First-principles data

According to AM05, orthorhombic BaSr₃Mg₂S₄Br₄ (space group #38) (remark: doubtful) has a m_h* (harmonic average over directions) of 0.747 mₑ.
At the HSE06 level, the (110) surface of tetragonal hafnium titanium carbide (HfTi₄C₅) (space group #139) (4.4 Å film) shows an electron work function of 3.41 eV.
According to HSE06, MnFeCo3PtNi2 (space group P2/m) has a calculated band-gap energy of 0.00 eV.
According to LDA, a Vac_Zn⁰ center (site 2 of 2) in tetragonal Mn-Ni-Zn compound MnNiZn₆ (space group #123) (32-atom cell) has an average DOS within approximately ±0.4 eV of the Fermi level of 0.447 states/eV per atom, a spin polarization near E_F of -15.51 %, a total spin moment per cell of 11.59 μ_B and a highest spin moment of any atom of 2.992 μ_B.
At the r2SCAN+rVV10 level, an As_S center in triclinic MoSCl₃ (space group #2) (1 in 8) (remark: doubtful: it includes the strain energy of another functional's geometry) shows a substitution energy of 0.77 eV.
According to PBEsol, the (100) surface of tetragonal Mg₂SnSiP₄ (space group #82) (11.6 Å film) has a surface energy per unit area of 0.93 J/m2.
According to mBEEF, the (100) surface of tetragonal calcium manganese antimonide (CaMnSb₂) (space group #129) (4.3 Å film) (remark: not the ground state) has a calculated band-gap energy of 0.00 eV.
According to HSE06, a neutral Ce vacancy in CeNiGa6 (space group P4/mmm) (32-atom cell) (remark: doubtful) has a spin polarization near E_F of 0.70 % and a total spin moment per cell of 2.917 μ_B.